First-principles data

SH/H co-terminated Ge(100)-(2×1), one of each per dimer, SH aligned on one side of the row, recoil ejection of GeH from the surface, kick along the outward normal to the group GeH as a whole, which has 3 Ge-Ge bonds to the surface and whose Ge lies 2.34 Å below the highest atom, 1.28 nm² cell at 0 K, one trajectory after a recoil of 7.901 eV
functional: r2SCAN molecular dynamics
GeH displacement along the outward normal at t = 13.06 fs: 0.58 Å
GeH displacement along the outward normal at t = 23.64 fs: 1.00 Å
GeH displacement along the outward normal at t = 39.04 fs: 1.51 Å
GeH displacement along the outward normal at t = 56.64 fs: 2.00 Å
GeH displacement along the outward normal at t = 77.33 fs: 2.51 Å
GeH displacement along the outward normal at t = 99.96 fs: 3.00 Å